Calculated properties

| crystal | space group | functional | remark | mean electron mass [m_e] |
|---|---|---|---|---|
| monoclinic MgThI2Br4 | C2/m | rVV10 | doubtful | 3.16 |
| tetragonal ordered Mg0.2Zn0.8Te | I-4 | PBEsol | - | 0.10 |
| monoclinic CdHg2S2Se | C2 | GLLB-SC | - | 0.44 |
| monoclinic ordered Zn0.5Hg0.5Se | Cm | mBJ | - | 0.12 |
| trigonal MgGa2SnO6 | P-3m1 | rVV10 | doubtful: the gap is so narrow that the bands may be inverted | 0.19 |
| triclinic BaPtS6 | P-1 | r2SCAN | doubtful | 0.90 |
| tetragonal YNbS4 | I41/a | TM | - | 1.19 |
| rhombohedral CsRbCdSnCl6 | R3 | r²SCAN+rVV10 | - | 0.36 |
| tetragonal AuZn2AlTe4 | I-42m | HISS | - | 0.12 |
| monoclinic Sn3S2Se4 | Cm | r2SCAN | doubtful | 0.36 |
| HgZn7S7Se | P3m1 | r2SCAN | - | 0.18 |
| monoclinic MgBeGe2As2P2 | C2 | PBEsol | - | 0.20 |
| CdThF6 | Fm-3m | PBEsol | - | 0.76 |
| monoclinic SbNSe | P21/c | PBEsol+D3 | doubtful: the cell isn't fully relaxed | 0.49 |
| tetragonal In3P2As | P-4m2 | r2SCAN | - | 0.05 |
| rhombohedral ordered Ga0.4Al0.6N | R3m | HLE17 | - | 0.26 |